Simulation summary

Formula; System; Method; Remark; ¹⁷O NMR quadrupolar coupling parameter C_Q [MHz]
low-density amorphous InGaZnO4 (4.75 g/cm³); "O atom (bonded to 1 In and 2 Zn; 1.72 Å from the defect) at interstitial H (charge -1; as a hydroxyl; nearest metals Zn at 2.6 Å, In at 2.8 Å, In at 2.8 Å, Zn at 2.9 Å and Zn at 3.1 Å)"; LAK on r2SCAN geometries; "such values missed their lab check; a learned potential made the glass; it may ionize in a larger cell; metals trap two of the electrons, and in HSE06 such forms are almost never as stable as charge +1"; 2.98